{"formula": "the reaction RhH(PF3)4* → RhH(PF3)3* + PF3* on Rh(111) precovered with 5.7 CO per nm²", "case": "1.57 nm² cell", "xc": "RPBE//rev-vdW-DF2", "remark": "it binds differently on the clean surface; the clean surface's value is doubtful", "energy of the transition state less that on the clean surface, both relative to the gas [eV]": 0.84}
{"formula": "reaction Ni(tmeda)Cl2* → Ni(CH3N(CH2)CH2CH2N(CH3)CH3)Cl2* + H* on Al/Ni-terminated NiAl(110) precovered with 7.3 CH3 per nm²", "case": "1.64 nm² cell, tmeda: tetramethylethylenediamine", "xc": "RPBE//rev-vdW-DF2", "remark": "may be bound too weakly, as this method favours another spin; further bonds break past the saddle", "energy of the transition state less that on the clean surface, both relative to the gas [eV]": 0.79}
{"formula": "SiH₂Cl₂(ads) → SiHCl₂(ads) + H(ads) on Mo₃Si(110) (Si termination, I precoverage 5.9 nm⁻²)", "case": "supercell area of 1.35 nm²", "xc": "r2SCAN+rVV10//rev-vdW-DF2", "remark": "the same calculation in rev-vdW-DF2 missed its lab check on clean surfaces' barriers; it binds differently on the clean surface", "energy of the transition state less that on the clean surface, both relative to the gas [eV]": 2.34}
{"formula": "reaction (CH3)2NNH2* → N(CH3)2* + NH2* on Ru(0001) precovered with 1.3 dmpd per nm²", "case": "1.59 nm² cell, dmpd: 2,4-dimethylpentadienyl", "xc": "rev-vdW-DF2", "remark": "this method missed its lab check on clean surfaces' barriers; the clean surface's cell may differ in width", "energy of the transition state less that on the clean surface, both relative to the gas [eV]": 0.40}
{"formula": "the reaction Cu(acac)2* → Cu(acac)* + acac* on Al-terminated θ-CuAl2(001) precovered with 1.6 CH3CH(CH2)CH3 per nm²", "case": "1.83 nm² cell, acac: acetylacetonate", "xc": "optB88-vdW//rev-vdW-DF2", "remark": "the same calculation in rev-vdW-DF2 missed its lab check on clean surfaces' barriers; the surface itself rearranges; counts from the reactant's rearranged layer; the clean surface's value is doubtful; it binds differently on the clean surface", "energy of the transition state less that on the clean surface, both relative to the gas [eV]": -0.85}
{"formula": "SiHCl₃(ads) → SiCl₃(ads) + H(ads) on NbSi₂(101̄2) (Si termination, I precoverage 5.2 nm⁻²)", "case": "supercell area of 1.53 nm²", "xc": "r2SCAN+rVV10//rev-vdW-DF2", "remark": "the same calculation in rev-vdW-DF2 missed its lab check on clean surfaces' barriers; the clean surface's value is doubtful; it binds differently on the clean surface", "energy of the transition state less that on the clean surface, both relative to the gas [eV]": 0.72}
{"formula": "decomposition of surface-bound Ir(CH₂CHCH₂)₃ to surface-bound Ir(CH₂CHCH₂)₂(CH₂CCH₂) and H on Ir(111) with 5.6 coadsorbed CO per nm²", "case": "supercell area of 1.61 nm²", "xc": "optB88-vdW//rev-vdW-DF2", "remark": "the same calculation in rev-vdW-DF2 missed its lab check on clean surfaces' barriers; the barrier may be too low, as DFT didn't follow the whole path; it binds differently on the clean surface", "energy of the transition state less that on the clean surface, both relative to the gas [eV]": 0.27}
{"formula": "reaction Co(acac)2* + H* → Co(acac)* + Hacac* on Si-terminated CoSi2(111) precovered with 8.1 H per nm²", "case": "1.49 nm² cell, Hacac: acetylacetone (enol), acac: acetylacetonate", "xc": "optB88-vdW//rev-vdW-DF2", "remark": "the same calculation in rev-vdW-DF2 missed its lab check on clean surfaces' barriers; the layer has a lower arrangement that the search missed; the barrier may be too high, as the path starts above the reactants' lowest state; DFT didn't follow the whole path; the clean surface's cell may differ in width; the clean surface's value is doubtful", "energy of the transition state less that on the clean surface, both relative to the gas [eV]": -0.08}
{"formula": "WOCl₄* dissociation into WOCl₃* and Cl* on the Si-terminated (112) surface of tetragonal WSi₂ with 12.1 preadsorbed O atoms per nm²", "case": "supercell area of 1.24 nm²", "xc": "RPBE//rev-vdW-DF2", "remark": "the barrier may be far too high, as the path may not begin at the reactant's lowest pose; the surface itself rearranges; the layer rearranges into a higher form than its reference, and a lower one may exist; may include a further rebuilding of the surface; a lower path, on which other bonds change too, may exist; it binds differently on the clean surface; the clean surface's value is doubtful", "energy of the transition state less that on the clean surface, both relative to the gas [eV]": 2.75}
{"formula": "H-elimination step Mo((CH₃)₃CN)2(N(CH₃)₂)2* → Mo((CH₃)₃CN)2(CH₃NCH₂)(N(CH₃)₂)* + H* on an Mo(321) surface carrying 16.2 B atoms nm⁻²", "case": "supercell area of 1.67 nm²", "xc": "optB88-vdW//rev-vdW-DF2", "remark": "the same calculation in rev-vdW-DF2 missed its lab check on clean surfaces' barriers; the barrier may be far too high, as the path may not begin at the reactant's lowest pose; only an estimate, as no saddle converged; the clean surface's value is doubtful", "energy of the transition state less that on the clean surface, both relative to the gas [eV]": 1.43}
{"formula": "the reaction HCl* → Cl* + H* on Ni-terminated δ-Ni2Si(100) (axes b < a < c) precovered with 2.9 PF3 per nm²", "case": "1.05 nm² cell", "xc": "optB88-vdW//rev-vdW-DF2", "remark": "the same calculation in rev-vdW-DF2 missed its lab check on clean surfaces' barriers; the clean surface's value is doubtful", "energy of the transition state less that on the clean surface, both relative to the gas [eV]": -0.01}
{"formula": "the reaction Sc(Me-amd)Cp2* → ScCp2* + Me-amd* on Al/Sc-terminated Al3Sc(111) precovered with 2.0 Me-amd per nm²", "case": "2.03 nm² cell, Me-amd: N,N'-dimethylacetamidinate", "xc": "optB88-vdW//rev-vdW-DF2", "remark": "the same calculation in rev-vdW-DF2 missed its lab check on clean surfaces' barriers; it binds differently on the clean surface; the clean surface's value is doubtful", "energy of the transition state less that on the clean surface, both relative to the gas [eV]": 2.48}
{"formula": "dissociation of adsorbed Ti(C₆H₆)₂ into adsorbed Ti(C₆H₆) and C₆H₆ on the Si-terminated (111) surface of C54 TiSi₂ carrying 8.8 Si adatoms per nm²", "case": "supercell area of 1.82 nm²", "xc": "RPBE//rev-vdW-DF2", "remark": "the search may have missed a lower arrangement of the layer; DFT didn't follow the whole path; the clean surface's value is doubtful", "energy of the transition state less that on the clean surface, both relative to the gas [eV]": -1.02}
{"formula": "reaction Rh(CH2CHCH2)(CO)* → Rh(CH2CHCH2)* + CO* on Si-terminated MnP-type RhSi(011) (axes b < a < c) precovered with 6.3 Cl per nm²", "case": "supercell area of 1.58 nm²", "xc": "r2SCAN+rVV10//rev-vdW-DF2", "remark": "the same calculation in rev-vdW-DF2 missed its lab check on clean surfaces' barriers; the barrier may be far too high, as the path may not begin at the reactant's lowest pose; it binds differently on the clean surface; the clean surface's value is doubtful", "energy of the transition state less that on the clean surface, both relative to the gas [eV]": -0.02}
{"formula": "AlH(CH₃)₂* dissociation to AlH(CH₃)* and CH₃* on the Al-terminated RuAl(100) surface at a precoverage of 13.0 F nm⁻²", "case": "supercell area of 1.07 nm²", "xc": "RPBE//rev-vdW-DF2", "remark": "the barrier may be too high, as the path starts above the reactants' lowest state; the saddle has no imaginary mode on a rigid slab; the surface itself rearranges; the layer rearranges into a higher form than its reference, and a lower one may exist; the saddle is mainly another motion than the bond's breaking; it binds differently on the clean surface", "energy of the transition state less that on the clean surface, both relative to the gas [eV]": 1.47}
{"formula": "reaction Ta(CH₃)₃Cl₂* → Ta(CH₂)(CH₃)₂Cl₂* + H* on Al-terminated Al₃Ta(110) precovered with 3.6 CH₃CH(CH₂)CH₃ per nm²", "case": "supercell area of 1.4 nm²", "xc": "optB88-vdW//rev-vdW-DF2", "remark": "the same calculation in rev-vdW-DF2 missed its lab check on clean surfaces' barriers; the layer rearranges into a higher form than its reference, and a lower one may exist; it binds differently on the clean surface", "energy of the transition state less that on the clean surface, both relative to the gas [eV]": 0.93}
{"formula": "RhCl(CO)₂* → Rh(CO)₂* + Cl* on a RhAl(110) slab (Al/Rh-terminated) with a preadsorbed Cl coverage of 5.9 nm⁻²", "case": "supercell area of 1.01 nm²", "xc": "r2SCAN+rVV10//rev-vdW-DF2", "remark": "the same calculation in rev-vdW-DF2 missed its lab check on clean surfaces' barriers; the saddle has no imaginary mode on a rigid slab; the clean surface's value is doubtful", "energy of the transition state less that on the clean surface, both relative to the gas [eV]": 1.36}
{"formula": "reaction Ta(CH₃)₃Cl₂* → Ta(CH₂)(CH₃)₂Cl₂* + H* on Si-terminated TaSi₂(101̄2) precovered with 3.9 N(CH₃)₂ per nm²", "case": "supercell area of 1.53 nm²", "xc": "optB88-vdW//rev-vdW-DF2", "remark": "the same calculation in rev-vdW-DF2 missed its lab check on clean surfaces' barriers; the surface itself rearranges; the layer rearranges into a higher form than its reference, and a lower one may exist; getting through the layer probably has a higher barrier; it binds differently on the clean surface", "energy of the transition state less that on the clean surface, both relative to the gas [eV]": 1.80}
{"formula": "dissociation of adsorbed SiH₃Cl into adsorbed SiH₂Cl and adsorbed H on the Si-terminated (011) surface of PtSi (b < a < c setting) precovered with 5.1 F per nm²", "case": "supercell area of 1.58 nm²", "xc": "r2SCAN+rVV10//rev-vdW-DF2", "remark": "the same calculation in rev-vdW-DF2 missed its lab check on clean surfaces' barriers; it binds differently on the clean surface; the top lies below the separated reactants or products", "energy of the transition state less that on the clean surface, both relative to the gas [eV]": 0.09}
{"formula": "Langmuir–Hinshelwood step NiCl₂* + H* → NiCl* + HCl* on H-precovered (7.8 H per nm²), Si-terminated NiSi₂(111)", "case": "supercell area of 1.15 nm²", "xc": "rev-vdW-DF2", "remark": "this method missed its lab check on clean surfaces' barriers; the layer rearranges into a higher form than its reference, and a lower one may exist", "energy of the transition state less that on the clean surface, both relative to the gas [eV]": 0.51}